DFT results

| crystal | symmetry | theory | result |
|---|---|---|---|
| In₂Al₃N₅ | No. 119 | r2SCAN meta-GGA | ΔHf -0.93 eV per atom |
| YInGe2O7 | C2 | MACE-MPA-0 (machine-learned potential) | GH 43.14 GPa; Young's modulus (Voigt–Reuss–Hill average) 115.6 GPa; highest Gamma-point phonon wavenumber of the calculated cell 833.8 cm⁻¹; polycrystalline Poisson's ratio ν (Hill average) 0.340; longitudinal sound speed in the polycrystalline material 5.956 km/s; transverse wave speed cT in a polycrystalline solid 2.935 km/s |